Computed values

Crystal & Case & Theory & Remark & Transition-state Bader charge of the reacting Pt atom [e] & Transition-state Bader charge of the reacting Si atom [e] & Transition-state Bader charge of the reacting N atom [e] \\
\hline
bare Pt(111) slab & reaction SiMe3(NMe2) → SiMe3* + NMe2* (SiMe3(NMe2) = (dimethylamino)trimethylsilane), slab cell with a surface area of 1.07 nm² & r²SCAN+rVV10 & its electronic state is in doubt & 0.20 & 2.66 & -1.05 \\